When an O atom (neighbours Zn at 1.97 Å (which has 4 O), Zn at 2.08 Å (4 O), In at 2.12 Å (5 O), In at 2.23 Å (6 O)) in a-In-Zn-O (cation ratio In:Zn = 2:1) (pristine structure from quench run 6, 1 eV line broadening, absolute energy scale set by the measured peak of ZnO) is calculated with r2SCAN with half a core hole (remark: not checked against measurements; a learned potential made the glass), the O K-edge absorption cross section at the 1st of 3 peaks is 1.07 Mb, the σ$_{abs}$ at O K-edge peak 2 of 3 is 1.01 Mb and the O K-edge XAS peak height (absolute cross section, 3rd of 3 peaks) is 0.55 Mb.
We ran r2SCAN with a full core hole on an O atom (neighbours Ga at 1.84 Å (which has 4 O), Ga at 1.85 Å (4 O), Zn at 1.93 Å (4 O); 3.76 Å from the defect) at an O vacancy (charge +2; the missing O was bonded to 2 Ga and 1 Zn; nearest metals Ga at 1.9 Å, Zn at 2.0 Å, Ga at 2.7 Å, Ga at 3.3 Å and Zn at 3.4 Å) in a-Ga-Zn-O (cation ratio Ga:Zn = 1:1) (broadening = 1 eV, energy calibrated to expt. ZnO peak) (remark: not checked against measurements; a learned potential made the glass) and found that its O K-edge absorption cross section at the 1st of 3 peaks is 1.32 Mb, its σ$_{abs}$ at O K-edge peak 2 of 3 is 0.40 Mb and its O K-edge XAS peak height (absolute cross section, 3rd of 3 peaks) is 0.40 Mb.
We ran LAK with a full core hole on r2SCAN geometries on an O atom (neighbours Ga at 1.79 Å (which has 4 O), Zn at 1.96 Å (4 O), Zn at 1.99 Å (4 O), Zn at 2.38 Å (5 O)) in a-Ga-Zn-O (cation ratio Ga:Zn = 5:1) (pristine structure from quench run 6, 1 eV line broadening, absolute energy scale set by the measured peak of ZnO) (remark: not checked against measurements; a learned potential made the glass) and found that its σ$_{peak}$ of the O K-edge absorption (single peak) is 1.10 Mb.
We ran r2SCAN with a full core hole on an O atom (neighbours In at 2.09 Å (which has 5 O), In at 2.14 Å (4 O), In at 2.21 Å (5 O), In at 2.21 Å (6 O)) in low-density amorphous structure of InGaZnO$_4$ at 5.53 grams per cubic centimetre (pristine structure from quench run 7, 1 eV line broadening, absolute energy scale set by the measured peak of ZnO) (remark: not checked against measurements; a learned potential made the glass) and found that its O K-edge absorption cross section at the 1st of 3 peaks is 1.02 Mb, its σ$_{abs}$ at O K-edge peak 2 of 3 is 0.76 Mb and its O K-edge XAS peak height (absolute cross section, 3rd of 3 peaks) is 0.61 Mb.